crystal & symmetry & system & theory & remark & result \\
\hline
NiRhCa$_2$Ge$_2$ & P-4m2 & v$_\text{Ni}^{×}$ center, 24 atoms per supercell, pure elements as reference & r2SCAN+rVV10 & - & formation energy 0.82 eV \\
Cu$_3$Ag$_2$ & P4/mmm & (100) surface, thickness t = 4.2 Å & MEAM (force field) & - & surface energy 1.15 J/m2 \\
PtRhW & I4mm & (110) surface, thickness t = 11.7 Å & PET-OMat-S (machine-learned potential) & - & surface energy 2.58 J/m2 \\
Sn$_2$VS$_5$Se & Cm & 2D form, N = 2 layers & r2SCAN+D3(BJ) & - & magnetic moment 0.11 μB/atom \\
Rb2PdSe2 & Immm & - & MACE-MPA-0 (machine-learned potential) & - & formation energy -0.90 eV/atom \\
Bi$_4$Ag$_3$YBa$_2$ & P-4m2 & Y$_\text{Ba}^{×}$ center, 30 atoms per supercell, pure elements as reference & DFT (r2SCAN) & doubtful & formation energy 1.83 eV \\
ferrous pseudobrookite (iron dititanate) & - & (001) surface, thickness t = 5.0 Å & PBEsol+SOC & - & magnetic moment 0.50 μB/atom \\
Sn$_4$AuNi & P4/mmm & - & PET-OMat-S (machine-learned potential) & - & shear modulus (Hill average) 12.63 GPa; Young's modulus (Hill average) 35.67 GPa; elastic constant C11 88.66 GPa; elastic constant C12 63.89 GPa; elastic constant C13 53.09 GPa; elastic constant C33 93.46 GPa \\
In$_2$Ni$_4$Sr & I4/mcm & (100) surface, thickness t = 7.8 Å & hybrid DFT (HSE06) & - & density of states within about 0.2 eV of the Fermi level 0.628 states/eV per atom \\
ZrS$_2$I$_2$ & - & As$_\text{S}$ center (site 2 of 2) in a sheet, 1 of 12 replaced & DFT (PBEsol) & - & calculated gap between filled and empty levels 0.306 eV \\
MgCdSe2 & P-4m2 & S substituting for Se, 1 in 16 & hybrid DFT (HSE06) & - & calculated widest gap near the Fermi level 2.457 eV; calculated gap between filled and empty levels 2.457 eV \\
Hg$_3$Ca$_5$ & Fmmm & Ga$_\text{Hg}$ center (9-fold site), 1 of 12 replaced & AM05 & doubtful: it includes the strain energy of another functional's geometry & substitution energy 0.10 eV \\
WMn$_2$Ba$_3$O$_9$ & P-3m1 & v$_\text{O}^{×}$ center (next to 1 Mn and 1 W), 30 atoms/cell & r2SCAN+rVV10 & doubtful: the moment doesn't fit the electron count, so bands are partly filled on this k-mesh & net spin moment of the cell 16.24 μB; largest spin moment on one atom 3.724 μB \\
Ru$_5$Ta$_2$As & Pbam & (100) surface, thickness t = 8.1 Å & PET-MAD-S 1.6 (machine-learned potential) & - & surface energy 2.73 J/m2 \\
chalcopyrite AgInS2 & I-42d & Si substituting for In, 1 in 8 & DFT (r2SCAN) & - & lattice constant a 5.886 Å; lattice constant c 11.23 Å; mean distance from the doped site to its 4 nearest neighbours 2.159 Å; change in volume per atom -1.268 % \\
RuFeLaGe$_2$ & I-4m2 & - & HSEsol & - & density of states within about 0.4 eV of the Fermi level 0.399 states/eV per atom \\
Ni3Cu3S8 & R-3m & neutral Cu-on-Ni antisite, 28-atom cell & hybrid DFT (HSE06) & - & density of states within about 0.4 eV of the Fermi level 0.441 states/eV per atom \\
MgKRbH$_4$ & I4mm & (100) surface, thickness t = 6.1 Å & r2SCAN+rVV10 & - & surface energy 0.45 J/m2 \\
ZnAuMgBa & R3m & - & PET-OMat-S (machine-learned potential) & - & lowest optical phonon at the zone centre (negative if imaginary) 55.19 cm⁻¹ \\
ScYGe$_2$ & Pmc2$_1$ & (110) surface, thickness t = 9.4 Å & DFT (r2SCAN) & - & surface energy 1.31 J/m2 \\
InAgMg$_2$S$_4$ & Cm & - & DFT (r2SCAN) & - & formation energy -1.09 eV/atom \\
Pt$_6$Y$_2$Si & C2/m & - & PET-MAD-S 1.6 (machine-learned potential) & without LO-TO splitting & highest zone-center phonon 428 cm-1 \\
PtTe & R-3m & - & HSE06+D3(BJ) & - & density of states within about 0.4 eV of the Fermi level 0.368 states/eV per atom \\
Hg2Zn3Te5 & I-4m2 & (100) surface, 4.4 Å film & DFT (r2SCAN) & - & electron affinity 3.36 eV \\
PbSe$_2$ (lead diselenide) & I4/mcm & Na$_\text{Pb}$ center, 1 of 8 replaced & DFT (r2SCAN) & - & calculated widest gap near the Fermi level 0.222 eV; calculated gap between filled and empty levels 0.000 eV \\
ordered RuPdSb$_{0.25}$As$_{0.75}$ & P-43m & - & PET-OMAD-S (machine-learned potential) & - & formation energy -0.12 eV/atom \\
Au$_3$Pt & Pmmm & Pt$_\text{Au}^{×}$ center (next to 8 Au and 4 Pt), 32-atom simulation cell, Pt-rich chemical potentials & AM05 & doubtful: it includes the strain energy of another functional's geometry & formation energy 0.28 eV \\
SnTiHf$_2$Te$_2$S$_6$ & Pm & - & SOGGA & doubtful: it includes the strain energy of another functional's geometry & energy of mixing from Hf2TiSnS8 and Hf2TiSnTe8 in the P2/m structure -4.792 meV/atom \\
AlAu$_2$Mn & P6$_3$/mmc & Au$_\text{Al}^{×}$ center, 32 atoms per supercell, pure elements as reference & SOGGA & doubtful: it includes the strain energy of another functional's geometry & formation energy 1.13 eV \\
SnGe$_6$Se$_3$Te$_4$ & Cm & - & hybrid DFT (HSE06) & - & calculated widest gap near the Fermi level 0.382 eV; calculated gap between filled and empty levels 0.382 eV \\
ordered Ta$_{2.5}$Nb$_{0.5}$Rh & P-4m2 & v$_\text{Ta}^{×}$ center (site 2 of 2), 32 atoms per supercell, pure elements as reference & r2SCAN+D3(BJ) & - & formation energy 3.60 eV \\
H$_8$N$_2$ClF & F-43m & - & hybrid DFT (HSE06) & doubtful: the cell and its end members may not have kept one structure & energy of mixing from H4NF and H4NCl in the P-43m structure 39.23 meV/atom \\